Simulation summary

DFT-r2SCAN predicts that Ni6CuAgGa4 (I4/mmm) (+3% biaxial strain in the (100) plane) has a cell length c of 18.48 Å, a mass per unit volume of 8.915 g/cc, a mean nearest-neighbour distance of 2.444 Å, a shortest Ag–X distance (X in the first shell) of 2.605 Å, a maximum distance from Ag to its first-shell neighbors of 3.105 Å and an out-of-plane strain ε⊥ for the (100) orientation of -2.676 %.